formula, symmetry, system, functional, result
Cu₃AlTe₄, "I4̄2m, tetragonal", -, BEEF-vdW, density of states within about 0.2 eV of the Fermi energy 0.625 states/eV per atom
CrNi₆Sb, "P4/mmm, tetragonal", -, MVS, density of states within about 0.2 eV of the Fermi energy 1.136 states/eV per atom; spin polarization around the Fermi energy 50.70 %; largest local magnetic moment (spin contribution) 2.896 μB
HfRh₄In₂Si, "P4/mmm, tetragonal", -, hybrid DFT (HSE06), density of states within about 0.2 eV of the Fermi energy 0.364 states/eV per atom
Sc₅IrIn₄, "P4/mmm, tetragonal", "+1% (001) biaxial strain, out-of-plane dimension fixed", LDA (VWN), density of states within about 0.2 eV of the Fermi energy 0.842 states/eV per atom
VPd6In, P4/mmm, at 10 GPa, TM, density of states within about 0.2 eV of the Fermi energy 0.544 states/eV per atom; spin polarization around the Fermi energy 37.65 %; largest local magnetic moment (spin contribution) 0.589 μB
Zr₂MoGe₂Si₄, "C222, orthorhombic", -, DFT-PBEsol, density of states within about 0.2 eV of the Fermi energy 0.269 states/eV per atom
Mo2ReS4Se2, Cm, at 2 GPa, rev-vdW-DF2, density of states within about 0.2 eV of the Fermi energy 0.542 states/eV per atom
NbAg₂, "P6/mmm, hexagonal", -, DFT (r2SCAN), density of states within about 0.2 eV of the Fermi energy 0.266 states/eV per atom; average electron speed at the Fermi level 5.666 10⁵ m/s; Hill shear modulus 65.95 GPa; Young's modulus (Voigt–Reuss–Hill average) 172.4 GPa; C11 255.4 GPa; C12 106.4 GPa